Relaxed structures from a DFT study of atomic H adsorbed on Al/Ir-terminated IrAl(110) precovered with 11.7 H per nm²

They can include metastable forms and reference structures, such as a clean host or a free molecule. Learned potentials proposed many of the starting structures, and made any amorphous part.

A slab (Al32H13Ir32), relaxed in rev-vdW-DF2 with the first 32 atoms held:
77
Lattice="10.4141 0 0 -3.4714 9.8185 0 0 0 20" pbc="T T F"
Ir 0.868 1.227 6
Al 3.471 1.227 6
Ir 6.075 1.227 6
Al 8.678 1.227 6
Al 0 3.682 6
Ir 2.603 3.682 6
Al 5.207 3.682 6
Ir 7.81 3.682 6
Ir -0.868 6.136 6
Al 1.736 6.136 6
Ir 4.339 6.136 6
Al 6.943 6.136 6
Al -1.736 8.591 6
Ir 0.868 8.591 6
Al 3.471 8.591 6
Ir 6.075 8.591 6
Al 0 0 8.126
Ir 2.603 0 8.126
Al 5.207 0 8.126
Ir 7.81 0 8.126
Ir -0.868 2.455 8.126
Al 1.736 2.455 8.126
Ir 4.339 2.455 8.126
Al 6.943 2.455 8.126
Al -1.736 4.909 8.126
Ir 0.868 4.909 8.126
Al 3.471 4.909 8.126
Ir 6.075 4.909 8.126
Ir -2.603 7.364 8.126
Al 0 7.364 8.126
Ir 2.603 7.364 8.126
Al 5.207 7.364 8.126
Ir 0.845 1.243 10.23
Ir 7.834 3.665 10.23
Ir 4.345 6.133 10.21
Ir 0.863 8.595 10.21
Al 3.474 1.231 10.251
Ir 6.073 1.222 10.272
Al 8.674 1.22 10.255
Al 0.005 3.689 10.255
Ir 2.606 3.686 10.272
Al 5.205 3.678 10.251
Ir -0.864 6.14 10.272
Al 1.734 6.134 10.252
Al 6.946 6.14 10.251
Al -1.738 8.587 10.251
Al 3.473 8.593 10.252
Ir 6.072 8.587 10.272
Ir 6.071 4.912 12.33
Ir 2.605 7.363 12.334
Ir -0.863 9.815 12.33
Al 0.038 0.003 12.373
Al 1.745 2.418 12.373
Ir -0.868 2.455 12.395
Ir 4.34 2.455 12.388
Al 6.934 2.491 12.373
Ir 0.869 4.91 12.387
Al 8.641 4.905 12.373
Al 3.522 4.976 12.436
Al 5.16 7.294 12.436
Ir -2.603 7.363 12.388
Al 0.047 7.433 12.435
Al 1.686 9.751 12.435
Ir 4.339 9.817 12.387
H 6.983 0.571 13.672
H -0.042 1.871 13.682
H 5.16 1.884 13.677
H 3.519 3.027 13.676
H 8.72 3.039 13.681
H 1.696 4.339 13.673
H 0.054 5.5 13.672
H -1.792 6.78 13.677
H 6.998 7.946 13.676
H 5.153 9.228 13.673
H 2.374 0.163 13.927
H 6.308 4.745 13.927
H 2.595 7.37 13.955

A slab (Al32H13Ir32), relaxed in rev-vdW-DF2 with the first 32 atoms held:
77
Lattice="10.4141 0 0 -3.4714 9.8185 0 0 0 20" pbc="T T F"
Ir 0.868 1.227 6
Al 3.471 1.227 6
Ir 6.075 1.227 6
Al 8.678 1.227 6
Al 0 3.682 6
Ir 2.603 3.682 6
Al 5.207 3.682 6
Ir 7.81 3.682 6
Ir -0.868 6.136 6
Al 1.736 6.136 6
Ir 4.339 6.136 6
Al 6.943 6.136 6
Al -1.736 8.591 6
Ir 0.868 8.591 6
Al 3.471 8.591 6
Ir 6.075 8.591 6
Al 0 0 8.126
Ir 2.603 0 8.126
Al 5.207 0 8.126
Ir 7.81 0 8.126
Ir -0.868 2.455 8.126
Al 1.736 2.455 8.126
Ir 4.339 2.455 8.126
Al 6.943 2.455 8.126
Al -1.736 4.909 8.126
Ir 0.868 4.909 8.126
Al 3.471 4.909 8.126
Ir 6.075 4.909 8.126
Ir -2.603 7.364 8.126
Al 0 7.364 8.126
Ir 2.603 7.364 8.126
Al 5.207 7.364 8.126
Ir 6.098 1.211 10.23
Ir 2.609 3.678 10.21
Ir -0.873 6.141 10.21
Ir 6.052 8.607 10.23
Ir 0.871 1.231 10.272
Al 3.47 1.223 10.251
Al 8.684 1.234 10.254
Al -0.001 3.679 10.252
Al 5.21 3.685 10.251
Ir 7.814 3.685 10.272
Al 1.738 6.138 10.252
Ir 4.337 6.133 10.272
Al 6.94 6.133 10.251
Al -1.733 8.595 10.251
Ir 0.866 8.586 10.272
Al 3.467 8.584 10.254
Ir 4.336 2.457 12.33
Ir 0.87 4.907 12.335
Ir -2.598 7.36 12.329
Ir 2.604 -0.001 12.388
Al 5.199 0.036 12.373
Ir 7.811 -0.001 12.394
Ir -0.867 2.454 12.387
Al 1.787 2.521 12.436
Al 6.906 2.45 12.373
Al 3.426 4.839 12.436
Ir 6.076 4.909 12.388
Al -1.688 4.978 12.434
Al -0.049 7.296 12.434
Ir 2.604 7.363 12.387
Al 5.245 7.367 12.373
Al 6.953 9.781 12.373
H 1.783 0.57 13.676
H 6.986 0.583 13.68
H -0.039 1.882 13.673
H 8.732 3.045 13.672
H 6.889 4.325 13.676
H 5.264 5.493 13.676
H 3.419 6.773 13.673
H 1.775 7.935 13.672
H -0.046 9.246 13.676
H 5.167 9.233 13.68
H 4.576 2.287 13.926
H 7.564 7.538 13.923
H 0.848 4.923 13.955

A slab (Al32H13Ir32), relaxed in rev-vdW-DF2 with the first 32 atoms held:
77
Lattice="10.4141 0 0 -3.4714 9.8185 0 0 0 20" pbc="T T F"
Ir 0.868 1.227 6
Al 3.471 1.227 6
Ir 6.075 1.227 6
Al 8.678 1.227 6
Al 0 3.682 6
Ir 2.603 3.682 6
Al 5.207 3.682 6
Ir 7.81 3.682 6
Ir -0.868 6.136 6
Al 1.736 6.136 6
Ir 4.339 6.136 6
Al 6.943 6.136 6
Al -1.736 8.591 6
Ir 0.868 8.591 6
Al 3.471 8.591 6
Ir 6.075 8.591 6
Al 0 0 8.126
Ir 2.603 0 8.126
Al 5.207 0 8.126
Ir 7.81 0 8.126
Ir -0.868 2.455 8.126
Al 1.736 2.455 8.126
Ir 4.339 2.455 8.126
Al 6.943 2.455 8.126
Al -1.736 4.909 8.126
Ir 0.868 4.909 8.126
Al 3.471 4.909 8.126
Ir 6.075 4.909 8.126
Ir -2.603 7.364 8.126
Al 0 7.364 8.126
Ir 2.603 7.364 8.126
Al 5.207 7.364 8.126
Ir 2.62 3.679 10.246
Ir 7.837 3.667 10.23
Al 1.738 6.133 10.248
Ir 4.339 6.132 10.22
Ir -0.891 6.153 10.236
Ir 0.842 8.605 10.23
Ir 0.875 1.229 10.269
Al 3.474 1.233 10.254
Ir 6.081 1.223 10.262
Al 8.683 1.221 10.253
Al 0.007 3.687 10.253
Al 5.205 3.682 10.252
Al 6.94 6.134 10.252
Al -1.739 8.591 10.253
Al 3.474 8.584 10.251
Ir 6.074 8.581 10.272
Ir 0.894 4.896 12.33
Ir 6.078 4.902 12.334
Ir 2.617 7.353 12.33
Ir -0.862 2.447 12.393
Ir 4.354 2.442 12.393
Al 1.758 2.518 12.402
Al 6.954 2.496 12.373
Al -1.724 4.906 12.384
Al 0.047 7.321 12.383
Al 5.154 7.272 12.45
Ir -2.596 7.36 12.392
Al -3.468 9.808 12.359
Ir -0.859 9.815 12.39
Al 1.746 9.764 12.367
Ir 4.347 9.813 12.386
Al 3.484 4.956 12.503
H 1.799 0.581 13.681
H 6.986 0.564 13.67
H -0.054 1.877 13.689
H 5.175 1.874 13.68
H 3.545 3.023 13.686
H 8.731 3.05 13.673
H -1.768 6.762 13.67
H 7.002 7.924 13.688
H -0.027 9.22 13.668
H 5.156 9.227 13.676
H 6.289 4.753 13.936
H 0.527 5.179 13.889
H 2.269 7.58 13.901
